Computed values

Rh(CO)2⁺ formation from gas-phase RhF(CO)2 (e⁻ + RhF(CO)2 → Rh(CO)2⁺ + F + 2e⁻) | ωB97M-V//ωB97X-D3(BJ) (remark: not checked against measurements; a ground state's spin is unsure) | thermochemical threshold at 0 K: 12.04 eV
gas-phase dissociative ionization e⁻ + BH3(SMe2) → BH2(SMe2) + H⁺ + 2 e⁻ | B2GP-PLYP-D3(BJ)//ωB97X-D3(BJ) (remark: not checked against measurements) | thermochemical threshold at 0 K: 17.52 eV
gas-phase ion-pair formation e⁻ + Sn(iPr)(NMe2)3 → Sn(NMe2)3⁻ + iPr⁺ + e⁻ | ωB97M-V//ωB97X-D3(BJ) (remark: not checked against measurements) | thermochemical threshold at 0 K: 7.33 eV
dissociative ionization of gaseous Ru(CO)4(OH2) by electron impact to give Ru(CO)3(OH2) + CO⁺ + 2 e⁻ | ωB97M-V//ωB97X-D3(BJ) (remark: not checked against measurements) | thermochemical threshold at 0 K: 15.23 eV
gas-phase ion-pair formation e⁻ + GeCl3(OSiMe3) → GeCl3⁻ + OSiMe3⁺ (rearranged) + e⁻ | PBE0-D3(BJ)//ωB97X-D3(BJ) (remark: not checked against measurements) | thermochemical threshold at 0 K: 6.53 eV
gas-phase dissociative electron attachment e⁻ + AlCl2(OPh) → AlCl(OPh)⁻ + Cl | ωB97M-V//ωB97X-D3(BJ) (remark: not checked against measurements) | thermochemical threshold at 0 K: 2.71 eV
gas-phase reaction e + Ag(C2H4) → C2H4⁺ + Ag + 2e | r2SCAN-D4//ωB97X-D3(BJ) (remark: not checked against measurements) | thermochemical threshold at 0 K: 10.35 eV
the gas-phase dissociative ionization e⁻ + SnCl3(acac) → SnCl2(acac)⁺ + Cl + 2 e⁻, acac: acetylacetonato | B2GP-PLYP-D3(BJ)//ωB97X-D3(BJ) (remark: not checked against measurements) | thermochemical threshold at 0 K: 10.05 eV
gas-phase dissociative electron attachment e⁻ + SiI(OMe) → SiI + OCH3⁻ | PBE0-D3(BJ)//ωB97X-D3(BJ) (remark: not checked against measurements) | thermochemical threshold at 0 K: 3.05 eV
gas-phase dissociative ionization e⁻ + InH(OiPr) → In(OiPr) + H⁺ + 2 e⁻ | CCSD(T)//ωB97X-D3(BJ) (remark: not checked against measurements) | thermochemical threshold at 0 K: 14.42 eV
dissociative attachment process e + Si2HCl5 → Cl + SiHCl2SiCl2⁻ in the gas phase, parent molecule: pentachlorodisilane | PBE0-D3(BJ)//ωB97X-D3(BJ) (remark: not checked against measurements) | thermochemical threshold at 0 K: 1.62 eV
dissociative attachment process e + WHF → H + WF⁻ in the gas phase | B2GP-PLYP-D3(BJ)//ωB97X-D3(BJ) (remark: not checked against measurements) | thermochemical threshold at 0 K: 1.83 eV
gas-phase dissociative ionization e⁻ + AlH(nBu) → AlH + nBu⁺ (rearranged) + 2 e⁻ | ωB97M-V//ωB97X-D3(BJ) (remark: not checked against measurements) | thermochemical threshold at 0 K: 8.59 eV
the gas-phase dissociative ionization e⁻ + GaH2 → GaH⁺ + H + 2 e⁻ | B2GP-PLYP-D3(BJ)//ωB97X-D3(BJ) (remark: not checked against measurements) | thermochemical threshold at 0 K: 9.99 eV
dissociative electron attachment to gas-phase Rh(C2H4) giving Rh⁻ + C2H4 | B2GP-PLYP-D3(BJ)//ωB97X-D3(BJ) (remark: not checked against measurements; an atom's spin-orbit lowering may be too small) | thermochemical threshold at 0 K: 0.90 eV
gas-phase electron-impact dissociative ionization NiFCl + e⁻ → F⁺ + NiCl + 2e⁻ | r2SCAN-D4//ωB97X-D3(BJ) (remark: not checked against measurements) | thermochemical threshold at 0 K: 22.63 eV
gas-phase dissociative ionization e⁻ + GaMeBr2 → GaBr2⁺ + CH3 + 2 e⁻ | r2SCAN-D4//ωB97X-D3(BJ) (remark: not checked against measurements) | thermochemical threshold at 0 K: 10.80 eV
gas-phase dissociative ionization e⁻ + Zr(SMe)4 → Zr(SMe)3⁺ (rearranged) + SMe + 2 e⁻ | PBE0-D3(BJ)//ωB97X-D3(BJ) (remark: not checked against measurements) | thermochemical threshold at 0 K: 9.85 eV
Cl⁻ production by DEA to gas-phase TiCl2Br with TiClBr as the neutral fragment | CCSD(T)//ωB97X-D3(BJ) (remark: not checked against measurements) | thermochemical threshold at 0 K: 1.01 eV
the gas-phase dissociative electron attachment e⁻ + PMe2(NCO) → PMe(NCO)⁻ + CH3 | B2GP-PLYP-D3(BJ)//ωB97X-D3(BJ) (remark: not checked against measurements) | thermochemical threshold at 0 K: 1.79 eV
gas-phase ion-pair formation e⁻ + WO2(NEtMe)2 → WO2(NEtMe)⁻ + NEtMe⁺ (rearranged) + e⁻ | ωB97M-V//ωB97X-D3(BJ) (remark: not checked against measurements) | thermochemical threshold at 0 K: 7.18 eV
the gas-phase dissociative electron attachment e⁻ + SiOClBr → SiOBr⁻ + Cl | B2GP-PLYP-D3(BJ)//ωB97X-D3(BJ) (remark: not checked against measurements) | thermochemical threshold at 0 K: 0.99 eV
dissociative attachment process e + SiHF2I → I + SiHF2⁻ in the gas phase | PBE0-D3(BJ)//ωB97X-D3(BJ) (remark: not checked against measurements) | thermochemical threshold at 0 K: 1.70 eV
gas-phase dissociative ionization e⁻ + TiCpBr → TiBr⁺ + Cp + 2 e⁻ | ωB97M-V//ωB97X-D3(BJ) (remark: not checked against measurements; unsure, as CCSD(T) disagrees) | thermochemical threshold at 0 K: 11.52 eV
gas-phase dissociative electron attachment e⁻ + Zn(NHMe) → Zn + NHMe⁻ | B2GP-PLYP-D3(BJ)//ωB97X-D3(BJ) (remark: not checked against measurements) | thermochemical threshold at 0 K: 0.32 eV
gas-phase ion-pair formation e⁻ + SiCl2(SMe) → SiCl(SMe)⁺ + Cl⁻ + e⁻ | r2SCAN-D4//ωB97X-D3(BJ) (remark: not checked against measurements) | thermochemical threshold at 0 K: 8.02 eV
dissociative attachment process e + MoSCl2 → S + MoCl2⁻ in the gas phase | PBE0-D3(BJ)//ωB97X-D3(BJ) (remark: not checked against measurements) | thermochemical threshold at 0 K: 2.14 eV
gas-phase electron-impact dissociative ionization TiOF + e⁻ → O⁺ + TiF + 2e⁻ | ωB97M-V//ωB97X-D3(BJ) (remark: not checked against measurements) | thermochemical threshold at 0 K: 20.49 eV
dissociative attachment (e + Al(SiH3) → SiH3⁻ + Al, gas phase) | ωB97M-V//ωB97X-D3(BJ) (remark: not checked against measurements) | thermochemical threshold at 0 K: 1.02 eV
gas-phase electron-impact dissociative ionization GeOCl + e⁻ → O⁺ + GeCl + 2e⁻ | CCSD(T)//ωB97X-D3(BJ) (remark: not checked against measurements) | thermochemical threshold at 0 K: 17.57 eV
gas-phase dissociative electron attachment e⁻ + Hf(OiPr)4 → Hf(OiPr)3⁻ + OiPr | r2SCAN-D4//ωB97X-D3(BJ) (remark: not checked against measurements) | thermochemical threshold at 0 K: 4.73 eV
gas-phase ion-pair dissociation e⁻ + TiCl(OH) → Ti(OH)⁺ + Cl⁻ + e⁻ | ωB97M-V//ωB97X-D3(BJ) (remark: not checked against measurements) | thermochemical threshold at 0 K: 7.96 eV